Calculated properties

When hexagonal close-packed Nb is calculated with DFT (PBE), the electronic density of states near the Fermi level (within about 0.2 eV) is 1.430 states/eV per atom and the average Fermi velocity is 4.470 10⁵ m/s.
We ran r2SCAN meta-GGA on PdGeO2 (space group R-3m, rhombohedral) (+2.4% biaxial strain in the (0001) plane) and found that its electronic density of states near the Fermi level (within about 0.2 eV) is 0.558 states/eV per atom and its average Fermi velocity is 2.828 10⁵ m/s.
We ran r2SCAN meta-GGA on Mn3RhN (space group Pm-3m, cubic) (at 12 GPa) and found that its electronic density of states near the Fermi level (within about 0.2 eV) is 1.212 states/eV per atom.
When TiWN2 (space group P-6m2, hexagonal) is calculated with DFT-LDA, the electronic density of states near the Fermi level (within about 0.2 eV) is 0.227 states/eV per atom and the average Fermi velocity is 2.427 10⁵ m/s.
When Fe3Pt2Ni3 (space group P-4m2, tetragonal) is calculated with DFT (PBEsol), the electronic density of states near the Fermi level (within about 0.2 eV) is 0.974 states/eV per atom, the spin polarisation of the electronic states near the Fermi level is -59.33 % and the highest spin magnetic moment among all atomic sites is 2.841 μB.
When GdB6 (space group Pm-3m) is calculated with DFT (PBEsol) (remark: doubtful), the electronic density of states near the Fermi level (within about 0.2 eV) is 0.260 states/eV per atom and the spin polarisation of the electronic states near the Fermi level is -65.89 %.
We ran r2SCAN meta-GGA on In2NAs (space group R3m, rhombohedral) (-1% uniaxial strain along [0001]) and found that its electronic density of states near the Fermi level (within about 0.2 eV) is 0.112 states/eV per atom, its strain energy per atom is 0.863 meV per atom and its uniaxial stress σ (positive in tension) is -1.307 GPa.
We ran RPBE on HfWN (space group Cm) and found that its electronic density of states near the Fermi level (within about 0.2 eV) is 0.313 states/eV per atom.